## Sn-doped wurtzite Zn$_{0.67}$Mg$_{0.33}$O with Sn on 4.17% of cation sites and charge-compensating vacancies on 4.17% of cation sites, stress-free, Zn$_{28}$Mg$_{16}$Sn$_{2}$O$_{48}$ SQS supercell, one configuration
r²SCAN+rVV10 results
average first-shell bond length of Zn: 1.969 angstrom
average first-shell bond length of Mg: 1.973 angstrom